zinc-blende boron phosphide in F4̄3m, cubic, hydrogen dopant on a phosphorus site, charge q = 0, with off-site relaxation of H, n_def = 1×10²⁰ cm⁻³ by r2SCAN + T-matrix and Boltzmann transport (remark: this method missed its lab check) -> 200 K lattice thermal conductivity 240 W/m·K, 400 K lattice thermal conductivity 120 W/m·K, 600 K lattice thermal conductivity 88.3 W/m·K
rhombohedral ZnInGaO₄ (indium gallium zinc oxide) in R3m, rhombohedral, tin dopant on a gallium site, orientationally averaged, ordered configuration, 1×10²⁰ cm⁻³ defects in the +1 charge state, without scattering by free carriers by PBEsol (partly with r2SCAN force constants) + T-matrix and Boltzmann transport (remark: the same calculation in r2SCAN missed its lab check on dopants that give free carriers; the defect's scattering is probably a little low; the real, disordered material conducts heat much less well) -> 200 K lattice thermal conductivity 36.7 W/m·K, 400 K lattice thermal conductivity 15.4 W/m·K, 600 K lattice thermal conductivity 9.68 W/m·K
4H-SiC in P63mc, Ge on Si's site, 4H polytype, hexagonal (h) Si site, neutral, 1e20 defects/cm³, averaged over directions by r2SCAN + T-matrix and Boltzmann transport (remark: this method missed its lab check) -> 200 K lattice thermal conductivity 391 W/m·K, 400 K lattice thermal conductivity 159 W/m·K, 600 K lattice thermal conductivity 106 W/m·K
cubic diamond (carbon), magnesium at an interstitial site, q = +2, defect density 1×10²⁰ cm⁻³, without phonon-carrier scattering by r2SCAN + T-matrix and Boltzmann transport (remark: this method missed its lab check on dopants that give free carriers) -> 200 K lattice thermal conductivity 1190 W/m·K, 400 K lattice thermal conductivity 418 W/m·K, 600 K lattice thermal conductivity 334 W/m·K